Computed values

| Compound | Symmetry | Case | experiment | Method | Remark | Highest zone-center phonon frequency [cm⁻¹] |
|---|---|---|---|---|---|---|
| monoclinic HfS₃ | P2₁/m, No. 11 | +3% uniaxial strain along [100] | unstrained HfS3 (P21/m): highest zone-centre phonon = 525 cm⁻¹ (Bu diatomic S-S stretch, infrared transmission) | optB88-vdW | without LO-TO splitting | 497 |